DFT results

[GFN1-xTB (tight binding)] Ti2SeS (No. 44), +0.75% biaxial strain in the (100) plane: volume per atom = 17 Å^3/atom
[r2SCAN] AuInV4Se8 (No. 216): density of electronic states g(E) within roughly 0.4 eV on either side of the Fermi level = 0.480 states/eV per atom, spin polarization near EF = 96.62 %, largest on-site spin moment = 1.877 μB
[rVV10] Ta2Si4C5 (R-3m): calculated density = 6.980 g/cm^3, average distance from each atom to its closest neighbor = 1.970 angstrom, unit-cell edge length a = 3.100 angstrom, lattice parameter c = 45.82 angstrom, mean distance between the tantalum site and the 6 closest atoms = 2.333 angstrom
[MACE-MPA-0 (machine-learned potential)] CaPbO2 (No. 51): volume per atom = 17 Å^3/atom